DFT results

crystal & space group & system & method & average DOS within approximately ±0.4 eV of the Fermi level [states/eV per atom] \\
\hline
AgCu8In3 & P3m1 & neutral Cu vacancy (site 2 of 4), 36-atom cell & HSE03 & 0.265 \\